First-principles data

Task: estimate the HSE06+D3 result for S1 Se2 (P1) (biaxially strained by -3.6% in the (001) plane, cell otherwise fixed).
Answer: mean nearest-neighbor separation 2.206 Å, minimum first-shell distance around S 2.180 Å and maximum first-shell bond length around sulfur 2.187 Å

Task: estimate the hybrid DFT (HSE06) result for As1 Ba5 Bi1 O2 (Cm) (with the lattice vectors of Ba5BiSbO2).
Answer: mean nearest-neighbor separation 2.733 Å and mean As-site bond distance (CN = 8) 3.554 Å

Task: estimate the DFT (r2SCAN) result for Ga1 In3 P4 (Amm2) (biaxially strained by +2.25% in the (001) plane, cell otherwise fixed).
Answer: mean nearest-neighbor separation 2.498 Å, minimum first-shell distance around P 2.434 Å and maximum first-shell bond length around phosphorus 2.613 Å

Q: What does DFT (r2SCAN) give for C1 Ga2 Y4 (I4/mmm) (with the lattice vectors of Y4CSn2)?
A: The mean nearest-neighbor separation is 2.678 Å and the mean Ga-site bond distance (CN = 9) is 3.299 Å.

Task: estimate the DFT (PBEsol) result for Fe1 Ir3 (Cmcm) (biaxially strained by +2% in the (001) plane, cell otherwise fixed).
Answer: mean nearest-neighbor separation 2.639 Å, minimum first-shell distance around Ir 2.637 Å and maximum first-shell bond length around iridium 2.802 Å

Task: estimate the DFT (r2SCAN) result for Cd2 Lu1 Pt1 (Cmcm) (with the lattice vectors of Cd2LaPt).
Answer: mean nearest-neighbor separation 2.885 Å and mean Lu-site bond distance (CN = 13) 3.335 Å

Q: What does DFT (r2SCAN) give for As1 Ga3 N2 (R3) (with the lattice vectors of Ga3N2P)?
A: The mean nearest-neighbor separation is 2.023 Å and the mean As-site bond distance (CN = 4) is 2.301 Å.

Task: estimate the DFT (PBEsol) result for SbOCl (P4/nmm) (on the lattice of GdOCl).
Answer: mean nearest-neighbor separation 2.511 Å and mean Sb-site bond distance (CN = 4) 2.263 Å

Q: What does DFT (r2SCAN) give for Ag1 Cu4 Ir2 Ru1 (R-3m) (with the lattice vectors of RuNi2AgCu4)?
A: The mean nearest-neighbor separation is 2.497 Å and the mean Ir-site bond distance (CN = 14) is 2.689 Å.

Task: estimate the DFT (r2SCAN) result for Hf4NbC4 (I4/m) (-3% biaxial strain in the (001) plane, other dimensions held).
Answer: mean nearest-neighbor separation 2.165 Å, minimum first-shell distance around Hf 2.162 Å and maximum first-shell bond length around hafnium 2.310 Å

Q: What does DFT (r2SCAN) give for Hf2PdAs4 (P-4m2) (+2.25% shear strain between [110] and [001])?
A: The mean nearest-neighbor separation is 2.607 Å, the minimum first-shell distance around Pd is 2.462 Å and the maximum first-shell bond length around palladium is 2.473 Å.

Q: What does DFT (r2SCAN) give for As1 Ga2 In3 Sb4 (R3m) (biaxially strained by +1% in the (0001) plane, cell otherwise fixed)?
A: The mean nearest-neighbor separation is 2.684 Å, the minimum first-shell distance around As is 2.471 Å and the maximum first-shell bond length around arsenic is 2.722 Å.

Q: What does DFT (PBEsol) give for Ag4 Au1 In3 (P2/m) (with the lattice vectors of Ag4CuIn3)?
A: The mean nearest-neighbor separation is 2.809 Å and the mean Au-site bond distance (CN = 12) is 2.926 Å.

Task: estimate the DFT (PBEsol) result for N1 O1 V4 (I41md) (with the lattice vectors of Ti4NO).
Answer: mean nearest-neighbor separation 2.006 Å and mean V-site bond distance (CN = 3) 2.063 Å

Task: estimate the HSE06+D3 result for 2H-WS2 (P63/mmc) (+2.4% shear strain between [11-20] and [1-100]).
Answer: mean nearest-neighbor separation 2.382 Å, minimum first-shell distance around W 2.382 Å and maximum first-shell bond length around tungsten 2.401 Å

Task: estimate the DFT (r2SCAN) result for Bi4 Hf2 Ta3 (Cm) (with the lattice vectors of Hf2Ta3Sb4).
Answer: mean nearest-neighbor separation 2.879 Å and mean first-shell distance at the Bi site 3.065 Å